formula, system, theory, remark, result
amorphous indium gallium zinc oxide with an atomic ratio of In:Ga:Zn = 5:1:3, O atom (of those within 4 Å) whose 1s level changes most at an O vacancy (charge +2), r²SCAN ΔSCF, not checked against measurements; a learned potential made the glass; some sites aren't minima in HSE06; some sites include a lasting rearrangement of the glass, dispersion (1 s.d.) of oxygen 1s core-level shifts among 16 sites 0.33 eV
amorphous indium gallium zinc oxide with an atomic ratio of In:Ga:Zn = 3:1:2, O atom (of those within 4 Å) whose 1s level changes most at interstitial H (charge -1), r²SCAN ΔSCF, not checked against measurements; a learned potential made the glass; some sites aren't minima in HSE06; some sites include a lasting rearrangement of the glass; most sites probably have a lower form, dispersion (1 s.d.) of oxygen 1s core-level shifts among 22 sites 0.32 eV
amorphous In-Ga-Zn oxide (In:Ga:Zn = 4:2:3), hydroxyl's O at interstitial H (charge -1; with two electrons trapped on metals), LAK ΔSCF on r²SCAN geometries, a learned potential made the glass; most sites may ionize in a larger cell; some sites include a lasting rearrangement of the glass; most sites are probably less stable than at charge +1, dispersion (1 s.d.) of oxygen 1s core-level shifts among 23 sites 0.40 eV
In-Zn-O in the amorphous phase (In:Zn at. ratio 1:3), hydroxyl's O at interstitial H (charge +1), HSE06 ΔSCF on r²SCAN geometries, a learned potential made the glass; some sites include a lasting rearrangement of the glass, dispersion (1 s.d.) of oxygen 1s core-level shifts among 15 sites 0.34 eV